Within HSE06+D3, Al3GaTe10 (#1) is found to have a ΔH_mix relative to Al2Te5 (C2/m) and Ga2Te5 (C2/m) of 0.538 meV per atom.